DFT results

compound  symmetry  system  method  surface energy γ [J m-2]
SrIn₂O₄ (strontium indate)  Cmcm  (131) slab  r2SCAN  1.0